A substitutional N impurity at the O site (N_O) (site 2 of 2) in rhombohedral Gd3O6Y (R-3) (with 4.17% nitrogen) was studied in PBEsol (remark: doubtful), where its lattice constant a equals 9.652 Å, its c lattice constant equals 11.37 Å, its average distance from the dopant site to its 4 nearest neighbors equals 2.342 Å and its volume change per atom equals 0.261 %.
monoclinic AgInSe3Zn (Cm) was studied in r2SCAN, where its lattice constant a equals 13.93 Å, its lattice parameter b equals 4.155 Å and its c lattice constant equals 6.018 Å.
A substitutional O impurity at the N site (O_N) (site 2 of 2) in monoclinic N6TaTi2Zr3 (C2/m) (site fraction 1/18) was studied in PBEsol, where its electronic density of states near the Fermi level (within about 0.4 eV) equals 0.384 states/eV per atom.
Within PBEsol, the (10-10) facet of hexagonal Al5Si (P-62m) (t_film = 12.7 Å) is found to have a vacuum work function of 4.23 eV.